Calculations on an Ir(111) contact to WSSe monolayer (S side down) with r2SCAN+rVV10 with HSE06 band edges (remark: this method failed a lab check: a barrier's change between two contacts, against spectra) yield an n-type Schottky barrier of 0.787 eV and a p-type Schottky barrier of 1.143 eV.
Calculations on monolayer ZrSe3 on Bi(01-12) with r2SCAN+rVV10 with HSE06 band edges (remark: the sheet didn't stay whole; this method failed a lab check: a barrier's change between two contacts, against spectra) yield an n-type Schottky barrier of 0.751 eV and a p-type Schottky barrier of 0.473 eV.
With r2SCAN with HSE06 band edges, we obtain for the TiAl3/ZnSe(001) interface (remark: this method failed its lab check) an n-type Schottky barrier of 0.84 eV and a p-type Schottky barrier of 1.45 eV.
With r2SCAN+rVV10 with HSE06 band edges, we obtain for the tetragonal Ti5Si4(001)/MoSi2-type OsAl2(001) interface (remark: this method failed a lab check: a barrier's change between two metals on one substrate) an n-type Schottky barrier of 0.60 eV and a p-type Schottky barrier of 0.43 eV.